crystal	symmetry	system	theory	remark	result
gaseous PtH2	-	name: platinum dihydride	PBE0-D3(BJ)//ωB97X-D3(BJ)	not checked against measurements	vertical IE 9.13 eV; IE_ad 9.12 eV; EA (vertical) 0.52 eV; electron affinity E(optimized neutral) − E(optimized anion) 0.90 eV; anion VDE 1.97 eV
Mo/N-terminated β-Mo₂N(001) with adsorbed MoOBr	-	-	rev-vdW-DF2	-	adsorption-induced change in zero-point energy 0.05 eV; Bader charge on the adsorbate (net) -0.72 e; work function change upon adsorption at one adsorbate per 1.08 nm² 0.13 eV; highest harmonic vibrational frequency of the adsorbate 724 cm^-1
gas-phase dissociative electron attachment e⁻ + Zr(NH2)2(NMe2)2 → Zr(NH2)(NMe2)2 + NH2⁻	-	-	ωB97M-V//ωB97X-D3(BJ)	not checked against measurements	Eth (thermochemical, 0 K) 3.61 eV
Ru(0001) (clean surface)	-	ordered monolayer of the sulfonic acid C8H18O3S (R-SO3H → RSO3* + ½ H2, R = octyl), areal density 4.54 nm⁻², 2-molecule supercell	BEEF-vdW on rev-vdW-DF2 geometries	this kind of calculation missed its lab check; such changes were mostly too negative	ΔΦ -2.81 eV
Ru atom inserted into amorphous Ru₈₀P₂₀	-	initially placed in the largest voids and relaxed, averaged over sites	r²SCAN	not checked against measurements; a learned potential made the glass	formation energy in the Ru-rich limit (bulk Ru reference) 0.74 eV; transition-state solution energy for the easiest hop, relative to bulk ruthenium 2.09 eV
fluorinated ZnO(10-10) in the wurtzite structure, 11.9×10¹⁴ F/cm²	-	ligand transfer F* + NbCl5 → Cl* + NbFCl4, which hands Cl to a top Zn atom (originally bonded to 4 F and 1 O), in-plane supercell area: 1.34 nm2	r²SCAN+rVV10	this method missed its lab check on barriers; a higher saddle may lie on the way; a ligand has nearly transferred in the adsorbed state; a lower path may exist; much of the barrier may be the way back from a partly reacted state; the surface is metastable, as it has a lower form	activation barrier relative to the adsorbed state 0.28 eV
reaction HF + GeCl(OH)₂(OGeH₃) → GeH₃(OH) + GeFCl(OH)₂ in aqueous solution	-	1 mol dm⁻³ in pure water, undissociated forms, no explicit solvent	ωB97M-V/C-PCM//B3LYP-D4	checked against only a few measurements	Gibbs free energy change for the reaction at 25 °C -14.1 kJ/mol
B20 ruthenium monosilicide	-	chromium interstitial (Crᵢ), chemical potentials referenced to the elemental phases	r²SCAN with HSE06 band edges	an unsure finite-size correction; a lower state may be missing; not checked against measurements	formation energy with the Fermi level at midgap 5.35 eV; equilibrium charge state for a mid-gap Fermi level 2 e
reaction [Sn(NH₃)₃(H₂O)₂]²⁺ + NH₃ ⇌ [Sn(NH₃)₄]²⁺ + 2 H₂O in aqueous solution	-	-	PBE0-D3(BJ)/SMD//B3LYP-D4 with no outer waters	the same calculation in ωB97M-V/SMD missed its lab check; the method's mean absolute error on like measurements is 8.8 log units	common logarithm of the equilibrium binding constant at 25 °C 3.4
hexagonal boron nitride	-	carbon incorporated on the boron sublattice (C_B), chemical potentials referenced to the elemental phases	r²SCAN+rVV10 with HSE06 band edges	not checked against measurements	formation energy with the Fermi level at midgap 3.72 eV; equilibrium charge state for a mid-gap Fermi level 1 e
GaAs(110) surface carrying 1.5 adsorbed chlorine atoms per nm², with no adsorbates beforehand	-	reaction 1/2 Cl2(g) → Cl(surface), in-plane supercell area: 1.35 nm2	RPBE//r²SCAN+rVV10	r2SCAN+rVV10 missed its lab check on metals	mean energy change of the reaction on going from zero to this coverage -1.28 eV
Al on Hf's site in a stack of monoclinic HfO₂(010) between Pt(111) electrodes	-	7-fold O-coordinated site in m-HfO₂, 10.5 Å from the electrode's outermost plane at interface 2, 9.4×10¹³ cm⁻²	HSE06	one site in one model; run without spin	charge state at the electrode Fermi level -1 e; defect-to-electrode electron transfer (Bader charge analysis) -0.41; shortest bond length of the Al atom, to O 1.85 Å; Q_Bader(Al) 2.59 e
the reaction Ni(CH2CHCH2)(Cp)* + H* → Ni(CH2CHCH2)* + CpH* on Si-terminated NiSi2(111)	-	-	rev-vdW-DF2	this method missed its lab check; the path may rise further; only an estimate, as no saddle converged	activation energy relative to the separately adsorbed reactants 0.90 eV
hydroxylated monoclinic HfO₂ (-111) facet with 2.3 terminal OH and 2.3 μ-OH groups per nm²	-	C atom (bonded to H and 2 N; C-N 1.33 Å) of intact adsorbed 1,2,4-triazole, at a coverage of 0.76/nm²	HSE06 ΔSCF on r²SCAN+rVV10 geometries	not checked against measurements	core-level C 1s binding-energy shift (relative to C bonded to H and 2 N in gaseous triazole, 1.32 and 1.34 Å from its heavy neighbours) -0.63 eV
polar orthorhombic (Pca21) HfO2 with Y on 6.25% of the cation sites, compensating vacancies on 1.56% of the O sites and uncompensated vacancies on 3.12% of the O sites	-	stress-free, one quasi-random Hf30Y2O61 cell, single domain, axis 1 the long one and 3 along the polarization as counted from fluorite	r²SCAN	not checked against measurements; an electronic state is unsure	piezoelectric coefficient e33 -1.33 C/m²; piezoelectric coefficient e31 -1.41 C/m²; piezoelectric coefficient e32 -1.24 C/m²; piezoelectric coefficient e15 -0.21 C/m²; piezoelectric coefficient e24 0.56 C/m²
a-InGaZnO₄ (low density, 5.24 g/cc)	-	O atom (neighbours Zn at 1.94 Å (which has 4 O), Ga at 1.95 Å (5 O), Zn at 2.04 Å (4 O), In at 2.17 Å (5 O)), melt-quench model no. 2, without defects, 1 eV smearing, energy calibration from the experimental ZnO peak position	r²SCAN with half a core hole	not checked against measurements; a learned potential made the glass	O K-edge absorption cross section at the 1st of 2 peaks 0.95 Mb; O K-edge absorption cross section at the 2nd of 2 peaks 1.28 Mb
Sc-doped wurtzite AlN (50% of cations replaced), dopants in full columns along [0001]	-	Al₂₄Sc₂₄N₄₈ supercell, cell shape and volume relaxed to zero stress	r²SCAN+rVV10	-	volume per cation 24.01 Å^3; axial ratio 1.454; mean u parameter 0.4128
copper	Fm-3m	B-N interstitial pair, 108-site supercell, B–N distance 2.87 Å, 2 shared host neighbors, B coordinated by 6 Cu and N by 6 Cu	r²SCAN	not checked against measurements; the lone B has another site of nearly the same energy	Eb (positive if bound) -0.238 eV
free-standing HfO₂ slab (parent phase: polar orthorhombic Pca21, orientation: (001), cation layers: 6)	-	[001] polar axis, 1×2 in-plane cell, 2 × (OH⁻ added to the positive side, H⁺ to the negative side), 2 × Hf→In substitution and 1 × O vacancy in each 52 Å² cell, dopants at mid-thickness	r²SCAN on r²SCAN+rVV10 geometries	not checked against measurements; sensitive to the arrangement of H; its sign can depend on which middle layer the dopants took	change in E_vac(positive polar face) − E_vac(negative polar face) due to doping -1.46 eV
vapor-phase SeH(SiH₃) splitting into neutral SeH and SiH₃ fragments	-	-	PBE0-D3(BJ)//ωB97X-D3(BJ)	not checked against measurements	bond strength (BDE, 0 K) 3.18 eV
SiCl₃ on the Si-terminated tetragonal MoSi₂(112) surface at an initial O coverage of 12.1 atoms/nm²	-	periodic surface cell of 1.24 square nanometres	optB88-vdW//rev-vdW-DF2	the same calculation in rev-vdW-DF2 missed its lab check on clean surfaces; the surface itself rearranges; the layer rearranges into a lower form than its reference; may include a further rebuilding of the surface	E_f [HCl(g)/SiH₄(g)/H₂(g) reference] -3.21 eV
Nb2Be17	R-3m	r2SCAN structure	PBEsol + Boltzmann transport with a constant mean free path	the same calculation in r2SCAN missed its lab check	apparent carrier density 1/(e·abs(⟨RH⟩)) at 295 K 2.06 ×10²² cm⁻³; Hall mobility per nm of mean free path at 295 K 1.99 cm² V⁻¹ s⁻¹
gaseous Fe(acac)2⁻	-	quartet, anion of: bis(acetylacetonato)iron	r²SCAN-D4//ωB97X-D3(BJ)	the doublet is spin-contaminated, so the true gap may differ much	change in electronic energy from quartet to doublet 0.11 eV
La substituting for Hf paired with an O vacancy at the 180° domain wall on (010) in polar orthorhombic (Pca2₁) HfO₂	-	with the tetragonal pattern reversed and the polar layers in register, which is locally Pbca, charge +1, defect at (0, 0, 0) and (0.25, -0.25, 0.25) of the non-polar parent's cell, 3-fold O site, one defect per 53 Å² of wall, wall moving with oxygen staying in its cation tetrahedron	LDA on r²SCAN+rVV10 geometries	not checked against measurements	barrier to domain-wall motion in the defect-free reference, same wall area 1.975 eV
amorphous phase of In-Ga-Zn-O with 1:1:2 cation stoichiometry	-	O atom (bonded to 2 Ga and 1 Zn; 2.77 Å from the defect) at an O vacancy (charge 0; the missing O was bonded to 1 Ga and 2 Zn; nearest metals Ga at 1.5 Å, Zn at 1.6 Å, Zn at 2.0 Å, Zn at 3.5 Å and Zn at 3.6 Å)	r²SCAN	such values missed their lab check; a learned potential made the glass	¹⁷O quadrupolar coupling constant C_Q 6.02 MHz; EFG asymmetry parameter η 0.10
glassy Ga₂O₃	-	O atom (bonded to 3 Ga; 3.21 Å from the defect) at interstitial H (charge -1; as a hydroxyl; nearest metals Ga at 2.4 Å, Ga at 2.5 Å, Ga at 2.5 Å, Ga at 2.6 Å and Ga at 2.9 Å)	r²SCAN	not checked against measurements; a learned potential made the glass; metals trap two of the electrons, and in HSE06 such forms are almost never as stable as charge +1; without the cell's charged background, about 0.2 eV higher per unit of positive charge; with the core hole its sign may differ	initial-state O 1s core-level shift (CLS) from the mean O binding energy in the defect-free film -0.27 eV; initial-state O 1s core-level shift (CLS) from the same atom's binding energy in the pristine structure -0.33 eV
aqueous-phase acidic hydrolysis of the silicon–nitrogen bond by H₃O⁺ in silicon nitride modeled as the Si(NHSiH₃)₃-NH₂ cluster	-	associative attack at 1 molar etchant, with 3 more water molecules included explicitly	DLPNO-CCSD(T)/CBS//B3LYP-D4 plus ωB97M-V/SMD solvation	this method missed its lab check; ωB97M-V's Si-N barriers are far below those from measured etch rates	ΔG‡ at 25 °C (maximum rise in G from the reactants or any prior minimum) 39.4 kJ/mol; log10 of the per-bond transition state theory rate in s⁻¹ at 25 °C in 1 M etchant 5.9
CsCl-type ruthenium aluminide	-	magnesium incorporated on the aluminum sublattice (Mg_Al)	PBEsol	not checked against measurements	formation energy relative to the unstrained crystal at -1.5% hydrostatic volume strain 58 meV; formation energy relative to the unstrained crystal at +1.5% hydrostatic volume strain -59 meV; ΔEf at -2% biaxial strain in the (001) plane 70 meV; ΔEf at +2% biaxial strain in the (001) plane -94 meV; change in defect formation energy at -1% strain under uniaxial stress along [100] 13 meV; change in defect formation energy at +1% strain under uniaxial stress along [100] -15 meV
the aqueous reaction HF + Nb(O)(OH)2(ONb(O)(OH)2) → Nb(O)F(OH)2 + Nb(O)(OH)3	-	undissociated molecules at 1 mol/L in pure water, no explicit solvent	ωB97M-V/C-PCM//B3LYP-D4	checked against only a few measurements	Gibbs free energy change for the reaction at 25 °C -24.3 kJ/mol
amorphous phase of In-Ga-Zn-O with 3:2:1 cation stoichiometry	-	O atom (bonded to 2 In and 1 Ga; 2.65 Å from the defect) at interstitial H (charge +1; as a hydroxyl; nearest metals In at 2.4 Å, In at 2.6 Å, Ga at 2.6 Å, Ga at 2.6 Å and Zn at 2.7 Å)	HSE06 on r²SCAN geometries	such values missed their lab check; a learned potential made the glass	¹⁷O quadrupolar coupling constant C_Q 5.71 MHz
amorphous In-Ga-Zn oxide (In:Ga:Zn = 2:1:1)	-	In atom (neighbours O at 2.03, 2.06, 2.23, 2.29, 2.31 and 2.35 Å; nearest metal Zn at 2.99 Å; 2.68 Å from the defect) at interstitial H (charge +1; as a hydroxyl; nearest metals In at 2.7 Å, In at 2.7 Å, In at 2.8 Å, In at 3.2 Å and Ga at 3.4 Å)	LAK on r²SCAN geometries	such values missed their lab check, which had only other elements; a learned potential made the glass	C_Q(¹¹⁵In) -264 MHz; EFG asymmetry parameter η 0.87
gaseous LaCl2Br	-	name: bromodichlorolanthanum	ωB97X-D3(BJ)	-	harm. freq. (mode 1/6, ascending) 19 cm^-1; harm. freq. (mode 2/6, ascending) 59 cm^-1; harm. freq. (mode 3/6, ascending) 71 cm^-1; harm. freq. (mode 4/6, ascending) 239 cm^-1; harm. freq. (mode 5/6, ascending) 334 cm^-1; harm. freq. (mode 6/6, ascending) 347 cm^-1